Compound	Space group	Case	lab value	Functional	Remark	Result
monoclinic KGaCr$_2$O$_8$	C2/m	oxygen-site nitrogen (N$_{\mathrm{O}}$) (site 1 of 3), substitution level 1/24	-	r2SCAN	-	total spin moment m$_s$ of the cell 1 μB; maximum local spin moment 0.630 μB
monoclinic Sn$_2$Ge$_3$	C2/m	germanium-site phosphorus (P$_{\mathrm{Ge}}$) (site 2 of 3), substitution level 1/18	-	LDA	doubtful: it includes the strain energy of another functional's geometry	ΔE$_{sub}$ 0.46 eV
A15 Ta$_3$Au	Pm$\bar{3}$n	tantalum-site scandium (Sc$_{\mathrm{Ta}}$), 8.33% Sc-doped	-	OFR2	-	DOS within ~0.4 eV of E$_F$ 0.967 states/eV per atom
tetragonal SrAu$_5$Zn(100) surface	I$\bar{4}$m2	3.6 Å thick	-	PET-MAD-S 1.6 (machine-learned potential)	-	surface formation energy 0.99 J/m^2
monoclinic Co$_4$PtNiAl$_2$	C2/m	aluminum-site zinc (Zn$_{\mathrm{Al}}$), substitution level 1/8	-	MACE-MPA-0 (machine-learned potential)	-	ΔE$_{sub}$ 1.11 eV
rhombohedral Ca$_3$RhFeO$_6$	R$\bar{3}$c	neutral oxygen vacancy (V$_{\mathrm{O}}$), supercell size: 44 atoms	-	PBEsol0	-	calculated largest E$_g$ near the Fermi energy 2.847 eV; calculated ε(lowest unoccupied) − ε(highest occupied) 2.847 eV; total spin moment m$_s$ of the cell 20 μB; maximum local spin moment 4.076 μB
monoclinic InAuNiSn(010) surface	C2/m	8.3 Å thick	-	r²SCAN+rVV10	-	DOS within ~0.2 eV of E$_F$ 0.546 states/eV per atom
monoclinic Ta$_2$Nb$_2$TiC$_5$	C2/m	-	-	MACE-MPA-0 (machine-learned potential)	-	V/N 11.1 Å3/atom
rhombohedral In$_2$Al$_2$P$_3$Sb	R3m	antimony-site arsenic (As$_{\mathrm{Sb}}$), substitution level 1/4	-	r²SCAN-L	doubtful: it includes the strain energy of another functional's geometry	ΔE$_{sub}$ -0.86 eV
tetragonal FePt$_4$Ni$_4$	I4/mmm	neutral platinum vacancy (V$_{\mathrm{Pt}}$), supercell size: 27 atoms	-	r2SCAN	-	average outward displacement of the defect's nearest neighbors -0.040 Å; greatest distance moved by any host atom 0.082 Å
monoclinic KH$_3$Cu$_2$P$_2$O$_8$F$_2$	C2/m	neutral phosphorus vacancy (V$_{\mathrm{P}}$), supercell size: 36 atoms	-	r2SCAN	-	average outward displacement of the defect's nearest neighbors 0.061 Å; greatest distance moved by any host atom 0.713 Å
rhombohedral MnFeNi$_2$	R3m	-	-	PBEsol	doubtful	cell length a 2.437 Å; c-axis length 24.02 Å; density ρ 9.199 g/cc; average nearest-neighbour interatomic distance 2.406 Å; minimum interatomic distance 2.375 Å
Y2RuCo	Fm-3m	(110) surface, 9.4 Å film	-	PBEsol	-	magnetic moment per atom 0.20 Bohr magnetons per atom
Pb3O4	P42/mbc	Tl substituting for Pb (3-fold site), 1 in 12	undoped Pb3O4 (red lead, P42/mbc): band gap = 2.25 eV	HSE06	-	calculated largest E$_g$ near the Fermi energy 1.019 eV; calculated ε(lowest unoccupied) − ε(highest occupied) 1.019 eV; total spin moment m$_s$ of the cell 1 μB; maximum local spin moment 0.151 μB
Mg7CuO8	P4/mmm	-	-	vdW-DF3-opt2	-	DOS within ~0.4 eV of E$_F$ 0.136 states/eV per atom
tetragonal Zr$_2$AgSe$_4$	I4$_1$/amd	silver-site antimony (Sb$_{\mathrm{Ag}}$), substitution level 1/4	-	PBEsol	-	DOS within ~0.4 eV of E$_F$ 0.560 states/eV per atom